DFT results

Crystal  Symmetry  Case  Method  Remark  Result
(310)-oriented Bi<sub>2</sub>GeO<sub>5</sub> surface  Cmc2<sub>1</sub>  -  the study of adsorption in HSE06+D4 (starting from r2SCAN's structures)  -  HSE06+D4 adsorption energy of hydrogen -0.49 eV
(10-10)-oriented MgZn<sub>2</sub>O<sub>3</sub> surface  P31m  -  the study of adsorption in HSE06+D4 (starting from r2SCAN's structures)  at this coverage  HSE06+D4 adsorption energy of hydrogen 0.66 eV
(110)-oriented Y<sub>3</sub>FeO<sub>6</sub> surface  Cmc2<sub>1</sub>  slab: large  the study of adsorption in HSE06+D4 (starting from r2SCAN's structures)  -  HSE06+D4 adsorption energy of hydrogen -0.29 eV
(10-10)-oriented 2H-BaMnO<sub>3</sub> surface  P6<sub>3</sub>/mmc  -  the study of adsorption in HSE06+D4 (starting from r2SCAN's structures)  -  HSE06+D4 adsorption energy of hydrogen -0.52 eV
(010)-oriented ordered Mg<sub>0.75</sub>Zn<sub>0.25</sub>O surface  Pmn2<sub>1</sub>  -  the study of adsorption in HSE06+D4 (starting from r2SCAN's structures)  -  HSE06+D4 adsorption energy of hydrogen 0.29 eV
(10-11)-oriented Ni<sub>3</sub>In<sub>2</sub>Ge surface  P6/mmm  -  the study of adsorption in HSE06+D4 (starting from r2SCAN's structures)  -  HSE06+D4 adsorption energy of hydrogen -0.27 eV; HSE06+D4 adsorption energy of sulfur -1.26 eV; ΔE_H* − ΔE_S* at the HSE06-D4 level 0.99 eV
(11-20)-oriented KGeP surface  R3m  slab: large  the study of adsorption in HSE06+D4 (starting from r2SCAN's structures)  -  HSE06+D4 adsorption energy of hydrogen -0.43 eV
(0001)-oriented TaRu<sub>3</sub> surface  P-6m2  -  the study of adsorption in HSE06+D4 (starting from r2SCAN's structures)  -  HSE06+D4 adsorption energy of hydrogen -1.08 eV; ΔE<sub>ads</sub>(CO) at the HSE06-D4 level -2.38 eV; hydrogen adsorption energy minus CO adsorption energy from HSE06 with the D4 dispersion correction 1.30 eV
(1-24)-oriented Li<sub>11</sub>Ti<sub>5</sub>O<sub>16</sub> surface  P-1  -  the study of adsorption in HSE06+D4 (starting from r2SCAN's structures)  -  HSE06+D4 adsorption energy of hydrogen -2.83 eV
(102)-oriented ZnGaAlSiAs<sub>4</sub> surface  P-42<sub>1</sub>m  slab: large  the study of adsorption in HSE06+D4 (starting from r2SCAN's structures)  -  HSE06+D4 adsorption energy of hydrogen -0.17 eV
(100)-oriented Cs<sub>3</sub>RbPtTe surface  Pmn2<sub>1</sub>  slab: large  the study of adsorption in HSE06+D4 (starting from r2SCAN+rVV10's structures)  -  HSE06+D4 adsorption energy of hydrogen -0.33 eV
(010)-oriented LiCu<sub>3</sub>BeSi<sub>2</sub>SeS<sub>6</sub> surface  Cc  slab: large  the study of adsorption in HSE06+D4 (starting from r2SCAN's structures)  at this coverage  HSE06+D4 adsorption energy of hydrogen -0.06 eV